Simulation summary

## TaMn3Ni12 [P4/mmm]
r²SCAN results
remark: the magnetic order is undecided
largest local moment: 3.64 μB
spontaneous magnetization: 1.05 T
unsigned degree of spin polarisation at EF: 9 %
energy of the lowest non-ferromagnetic order relative to the ferromagnetic state: 0.0 meV per magnetic atom

## Ba3Cu2O5 [Immm]
r2SCAN+U results
largest local moment: 0.51 μB
spontaneous magnetization: 0.00 T
energy of the lowest non-ferromagnetic order relative to the ferromagnetic state: -127 meV per magnetic atom

## RaCr2O6 [C2/m]
r2SCAN+U results
largest local moment: 0.86 μB
spontaneous magnetization: 0.17 T

## allochalcoselite (PbCu6O2(SeO3)2Cl5)
r2SCAN+U results
largest local moment: 0.69 μB
spontaneous magnetization: 0.00 T
energy of the lowest non-ferromagnetic order relative to the ferromagnetic state: -16 meV per magnetic atom